First-principles data

formula & symmetry & method & density ρ [g cm⁻³] & ΔE vs. competing phases [meV atom⁻¹] & cohesive energy per atom [eV atom⁻¹] \\
\hline
RuBa$_{2}$H$_{6}$ & Fm-3m & DFT (r2SCAN) & 4.89 & -191 & 3.38 \\